DFT results

Formula	System	Method	Remark	Result
freestanding Hf0.5Zr0.5O2 membrane with (101) faces and 5 cation layers, derived from the tetragonal P42/nmc polymorph	indexed on a 3.6 × 3.6 × 5.2 Å cell, Hf and Zr in alternate planes, bare	r2SCAN+rVV10	not checked against measurements; it may have no barrier to the lower form; only metastable	surface energy (mean of both faces) 1.51 J/m2; energy relative to the bulk monoclinic (P21/c) phase 519.0 meV per cation; energy above the lowest structure found for this film 9 meV per cation; magnitude of the difference between its faces' vacuum levels 0.02 eV
antipolar o-ZrO2 (100) film (Pbca, freestanding, 6 cation layers thick)	indexed on a 10.1 × 5.3 × 5.1 Å cell, at +1.5% biaxial strain, bare	one-shot HSE06 on r2SCAN+rVV10 orbitals and geometries	not checked against measurements; it may have no barrier to the lower form; only metastable	surface energy (mean of both faces, relative to the equally strained crystal) 1.66 J/m2; energy relative to the bulk monoclinic (P21/c) phase without strain 554.7 meV per cation
a free-standing (010) film of 6 cation layers cut from polar orthorhombic (Pmn21) HfO2	indexed on a 3.4 × 5.1 × 3.8 Å cell, with 1 H2O taken up on each face per 26 Å² cell	HSE06 on r2SCAN+rVV10 geometries	the same calculation in r2SCAN+rVV10 missed its lab check	surface energy (mean of both faces, relative to the crystal and free H2O at 0 K) 0.40 J/m2; energy change from the bare film (per H2O taken up, negative if favorable) -0.765 eV
free-standing α-PbO2-type (Pbcn) GeO2(001) slab with 6 cation layers	indexed on a 4.3 × 5.3 × 4.8 Å cell, 2×1 cell, with 5 H2O taken up on each face per 46 Å² cell	one-shot HSE06 on r2SCAN+rVV10 orbitals and geometries	the same calculation in r2SCAN+rVV10 missed its lab check	surface energy (mean of both faces, relative to the crystal and free H2O at 0 K) -0.50 J/m2; energy change from the bare film (per H2O taken up, negative if favorable) -0.980 eV
freestanding rutile-type TiO2 (P42/mnm) nanosheet with (100) faces and a thickness of 6 cation layers	2×2 cell, with 5 HF taken up on each face per 54 Å² cell	r2SCAN on r2SCAN+rVV10 geometries	not checked against measurements	surface energy (mean of both faces, relative to the crystal and free HF at 0 K) -0.94 J/m2; energy change from the bare film (per HF taken up, negative if favorable) -1.257 eV